Zn2HgS2Te [I-4m2], at 1.5 GPa | GLLB-SC | conduction-band effective mass: 0.11 m0
monoclinic Ca<sub>5</sub>B<sub>3</sub>O<sub>9</sub>F [Cm], +2.25% shear strain between [100] and [010] | HSEsol | computed VBM–CBM gap: 5.85 eV
orthorhombic ZrS<sub>3</sub> (zirconium trisulphide) [Cmcm], +1.5% uniaxial strain along [001], other dimensions held | GFN1-xTB (tight binding) (remark: doubtful: it relaxed to a cell whose proportions differ from the given one's by over 8%) | computed E<sub>g</sub>^dir: 1.076 eV; vs measured: unstrained ZrS3 (ZrSe3 type, P21/m): smallest direct gap 2.57 eV (single crystal, E perpendicular to b, optical absorption)
Mn4Ni5 [I4/mmm], +1.5% biaxial strain in the (001) plane | DFT (PBEsol) (remark: not the ground state) | ε<sub>⊥</sub> (normal to the (001) plane): -1.787 %
tetragonal CeSeF [P4/nmm] | SevenNet-l3i5 (machine-learned potential) | formation energy: -2.81 eV atom⁻¹
orthorhombic YbI<sub>2</sub> (ytterbium diiodide) [Pnnm], +5.4% shear strain between [001] and [100] | r2SCAN meta-GGA (remark: doubtful: two programs disagree under PBEsol; 4f levels left out) | computed E<sub>g</sub>^dir: 4.061 eV
Zr3MoC4 [R-3m] | HSE06 hybrid DFT | formation energy: -0.74 eV atom⁻¹
rhombohedral Li<sub>4</sub>CuBr<sub>5</sub> [R3m] | HSE06 hybrid DFT | computed VBM–CBM gap: 3.37 eV
monoclinic C<sub>8</sub>H<sub>8</sub>N<sub>4</sub>O<sub>2</sub> [P2<sub>1</sub>/c] | HSE06+D3 (remark: doubtful: two programs disagree under rVV10) | b lattice parameter: 3.953 Å
tetragonal Ru<sub>2</sub>CoNiAl<sub>4</sub> [P4mm] | mBEEF | computed VBM–CBM gap: 0.00 eV
L12 PtNi3 [Pm-3m], +2% biaxial strain in the (111) plane, other dimensions held | DFT (PBEsol) | local orbital moment on the most magnetic species: 0.027 μB | energy difference ΔE with respect to the unstrained lattice: 15.04 meV atom⁻¹ | mean in-plane normal stress in the tension-positive convention: 10.02 GPa
V8Ru3Pd [P4/mmm] | r2SCAN meta-GGA (remark: doubtful) | formation energy: -0.29 eV atom⁻¹